Formula & Symmetry & System & Functional & Result \\
\hline
HfNb$_{2}$O$_{6}$(001) & P4$_{2}$/mnm, #136 & 17.9 Å thick & PBEsol & average nearest-neighbour interatomic distance 1.986 angstrom; geometric slab thickness excluding atomic radii 16.51 angstrom; shortest interatomic distance 1.913 angstrom \\
tellurobismuthite (bismuth telluride) & - & sheet, number of layers: 1 & r2SCAN+D3(BJ) & average nearest-neighbour interatomic distance 3.095 angstrom; thickness t measured between outermost atomic centres 7.550 angstrom; a-axis lattice constant 4.374 angstrom \\